PBEsol ΔSCF on r2SCAN+rVV10 geometries predicts that a C atom (bonded to 3 H and C) of intact adsorbed EtOH on dried amorphous SiO2, with strained, exposed Si and 1.4 free OH per nm² (coverage 0.69 per nm²) (remark: its lab check passed, but had no case like this; one small patch, and a learned potential made the glass; the surface is metastable, as it has a lower form) has a C 1s core-electron binding energy (CEBE) from the adsorbate-free substrate's vacuum level on a scale anchored to one measured line of 291.36 eV.